DFT results

formula & system & theory & result \\
\hline
first activated complex formed as HF splits the zirconium–oxygen bond of ZrF$_3$-OZr(OH)$_3$ (a cluster mimicking ZrO$_2$) in aqueous solution & 3 further explicit waters, etchant at 1 mol/L, a path on which the metal first binds the new group; at this point: Zr-F forms and H transfer & ωB97M-V/SMD//B3LYP-D4 & Wiberg bond order between the central Zr and the leaving O 0.46; IAO-derived charge of the zirconium center 1.93 e; IAO atomic charge on the departing O atom -0.82 e; WBI of the forming Zr–F bond 0.05 \\
third transition state in the aqueous cleavage of the Zr-O bond of Zr(OH)3-OSi(OH)3 (a cluster model of a silicate of Zr) by HF & 3 further explicit waters, etchant at 1 mol/L, a path on which the metal first binds the new group; at this point: Zr-O breaks & ωB97M-V/SMD//B3LYP-D4 & Wiberg bond order between the central Zr and the leaving O 0.06; IAO-derived charge of the zirconium center 1.84 e; IAO atomic charge on the departing O atom -0.89 e \\
TS2 (Zr–O bond cleavage, ZrO$_2$ model cluster ZrF$_3$-OZr(OH)$_3$, aqueous F⁻ etchant) & 3 further explicit waters, etchant at 1 mol/L, a path on which the metal first binds the new group; at this point: Zr-O breaks & ωB97M-V/SMD//B3LYP-D4 & Wiberg bond order between the central Zr and the leaving O 0.06; IAO-derived charge of the zirconium center 1.94 e; IAO atomic charge on the departing O atom -0.89 e \\
the intermediate in the aqueous cleavage of the Zr-O bond of Zr(OH)3-OZr(OH)3 (a cluster model of ZrO2) by HF with H3O⁺ & 3 further explicit waters, etchant at 1 mol/L, its parts already together, a path on which the metal first binds the new group; at this point: with the bond whole and a new group other than water on the metal & ωB97M-V/SMD//B3LYP-D4 & Wiberg bond order between the central Zr and the leaving O 0.46; IAO-derived charge of the zirconium center 1.78 e; IAO atomic charge on the departing O atom -0.81 e; Wiberg index of the Zr–F bond just formed 0.68 \\
first transition state in the aqueous cleavage of the Zr-O bond of Zr(OH)3-OZr(OH)3 (a cluster model of ZrO2) by H2O2 (keeping its O-O bond) & 3 further explicit waters, etchant at 1 mol/L, a path on which the metal first binds the new group; at this point: Zr-O forms & ωB97M-V/SMD//B3LYP-D4 & Wiberg bond order between the central Zr and the leaving O 0.89; IAO-derived charge of the zirconium center 1.77 e; IAO atomic charge on the departing O atom -0.83 e; WBI of the forming Zr–O bond 0.06 \\
the transition state in the aqueous cleavage of the Zr-O bond of Zr(OH)3-OZr(OH)3 (a cluster model of ZrO2) by water & 3 further explicit waters, in pure water, hydrolysis; at this point: Zr-O breaks & ωB97M-V/SMD//B3LYP-D4 & Wiberg bond order between the central Zr and the leaving O 0.06; IAO-derived charge of the zirconium center 1.78 e; IAO atomic charge on the departing O atom -0.86 e \\
the second transition state in the aqueous cleavage of the Zr-O bond of Zr(OH)3-OSi(OH)3 (a cluster model of a silicate of Zr) by HF2⁻ & 3 further explicit waters, etchant at 1 mol/L, a path on which the metal first binds the new group; at this point: Zr-F forms & ωB97M-V/SMD//B3LYP-D4 & Wiberg bond order between the central Zr and the leaving O 0.73; IAO-derived charge of the zirconium center 1.81 e; IAO atomic charge on the departing O atom -0.97 e; WBI of the forming Zr–F bond 0.06 \\
the second transition state in the aqueous cleavage of the Zr-O bond of Zr(OH)3-OZr(OH)3 (a cluster model of ZrO2) by HO2⁻ (keeping its O-O bond) & 3 further explicit waters, etchant at 1 mol/L, a path on which the metal first binds the new group; at this point: H transfer & ωB97M-V/SMD//B3LYP-D4 & Wiberg bond order between the central Zr and the leaving O 0.74; IAO-derived charge of the zirconium center 1.68 e; IAO atomic charge on the departing O atom -0.86 e \\